First-principles data

[GW (G0W0@HSE06)] KInC₂O₆ [R3̄], (0001) plane strained biaxially by +1.6%: theoretical direct band gap = 7.634 eV
[HSE] LiTiPtAl [F4̄3m], in the LiTiPtIn lattice: theoretical direct band gap = 1.947 eV
[PBEsol+SOC] KLi₂Sb [R3m]: theoretical direct band gap = 0.239 eV
[HSE12] In₃Al₂AsSb₄ [R3m]: theoretical direct band gap = 0.539 eV
[DSH] Ba₄As₂HBr [R3̄m], (0001) plane strained biaxially by +1.5%: theoretical direct band gap = 2.615 eV
[r²SCAN] NaBTiO₄ [I4̄]: theoretical direct band gap = 4.636 eV
[HSE] CaNiF₆ [R3̄]: theoretical direct band gap = 4.404 eV
[BLYP] MgHgTe2 [P-4m2]: theoretical direct band gap = 0.535 eV
[GGA-PBEsol] Sr₂AuAs [R3̄m]: theoretical direct band gap = 0.383 eV
[HSE] HfTi₃Ge₂C₆ [P3m1], in the HfTi₃Si₂C₆ lattice: theoretical direct band gap = 1.568 eV
[B3LYP] B1 lead monoselenide, uniaxially strained by -1.2% along [111]: theoretical direct band gap = 1.431 eV, strain-induced change in total energy = 0.779 meV per atom, uniaxial stress σ (positive in tension) = -0.604 GPa [measured: unstrained PbSe (rocksalt, Fm-3m): smallest direct gap 0.29 eV (300 K, direct)]
[HISS] FrRbAg₂Te₂ [P3̄m1], under 3 GPa: theoretical direct band gap = 1.817 eV